{"compound": "orthorhombic Ag5AuCuPd", "space_group": "Fmm2, #42", "method": "PET-OMAD-S (machine-learned potential)", "excess enthalpy over a mechanical mixture of I4/mmm PdCuAu6 and I4/mmm PdCuAg6 [meV per atom]": -9.421}